Simulation summary

1. rhombohedral GaFeBi2O6 (space group R3): PBEsol (remark: doubtful) electron effective mass 6.57 m₀
2. monoclinic Al3ScN4 (space group Cm): GLLB-SC electron effective mass 0.34 m₀